Calculated properties

r2SCAN meta-GGA run on W3Fe5 (P4/mmm), at 4.5 GPa finished: relative change in volume ΔV/V0 = -1.814 %
r2SCAN meta-GGA run on tetragonal Cs2PbCl2At2 (I4/mmm, tetragonal), at p = 6 GPa finished: relative change in volume ΔV/V0 = -20.33 %
r2SCAN meta-GGA run on CuIn2PSe2 (I-4m2), at 8 GPa finished: relative change in volume ΔV/V0 = -9.465 %
HSE06 hybrid DFT run on In4GaP4As (I-4m2), at 0.5 GPa finished: relative change in volume ΔV/V0 = -0.704 %
r2SCAN meta-GGA run on trigonal ordered In0.5Al0.5N (P3m1, trigonal), at p = 2.5 GPa finished: relative change in volume ΔV/V0 = -1.436 %
r2SCAN meta-GGA run on trigonal CsScGeBr6 (P312, trigonal), at p = 4 GPa finished: relative change in volume ΔV/V0 = -19.75 %
r2SCAN meta-GGA run on tetragonal Hf2TiSiO8 (I-4m2, tetragonal), at p = 6 GPa finished: relative change in volume ΔV/V0 = -2.518 %
r2SCAN meta-GGA run on AgSnGaF6 (P312), at 5 GPa finished: relative change in volume ΔV/V0 = -7.454 %
r2SCAN meta-GGA run on tetragonal ordered Mg0.5Cd0.25Zn0.25Te (P-4m2, tetragonal), at p = 1.5 GPa finished: relative change in volume ΔV/V0 = -3.356 %
r²SCAN+D3(BJ) run on trigonal ordered W0.25Mo0.75S0.25Se1.75 (P3m1, trigonal), at p = 6 GPa finished: relative change in volume ΔV/V0 = -8.707 %
r2SCAN meta-GGA run on tetragonal Al2B3N5 (I-4m2, tetragonal), at p = 8 GPa finished: relative change in volume ΔV/V0 = -2.550 %
HSE06 hybrid DFT run on tetragonal Sr2Se3 (I41md, tetragonal), at p = 4 GPa finished: relative change in volume ΔV/V0 = -8.698 %
r2SCAN meta-GGA run on chalcopyrite zinc silicon arsenide, at p = 1 GPa finished: relative change in volume ΔV/V0 = -1.250 %
r²SCAN+rVV10 run on β-krypton difluoride, at p = 1 GPa (remark: doubtful) finished: relative change in volume ΔV/V0 = -4.825 %
HSE06 hybrid DFT run on hexagonal zinc telluride (P63mc, hexagonal), at p = 4 GPa finished: relative change in volume ΔV/V0 = -6.931 %
r2SCAN meta-GGA run on tetragonal YV2Ga2 (I4/mmm, tetragonal), at p = 5 GPa finished: relative change in volume ΔV/V0 = -3.949 %
r2SCAN meta-GGA run on trigonal Al2BP3 (P3m1, trigonal), at p = 4.5 GPa finished: relative change in volume ΔV/V0 = -4.050 %
r2SCAN meta-GGA run on tetragonal LaAg2Al2 (I4/mmm, tetragonal), at p = 3 GPa finished: relative change in volume ΔV/V0 = -3.403 %
r2SCAN meta-GGA run on rhombohedral Ge3Sn6C (R3m, rhombohedral), at p = 3 GPa finished: relative change in volume ΔV/V0 = -4.699 %
r2SCAN meta-GGA run on tetragonal MgZr2Rh (P4mm, tetragonal), at p = 3 GPa finished: relative change in volume ΔV/V0 = -2.920 %
r2SCAN meta-GGA run on rutile vanadium dioxide (P42/mnm, tetragonal), at p = 2.5 GPa finished: relative change in volume ΔV/V0 = -0.991 %
r2SCAN meta-GGA run on tetragonal MgGa2SiN4 (I-42m, tetragonal), at p = 9 GPa finished: relative change in volume ΔV/V0 = -4.168 %
r2SCAN meta-GGA run on CsZn4BiAs2 (P4/mmm), at 1 GPa finished: relative change in volume ΔV/V0 = -2.795 %
r2SCAN meta-GGA run on SrAgBi (I41md), at 2 GPa finished: relative change in volume ΔV/V0 = -4.343 %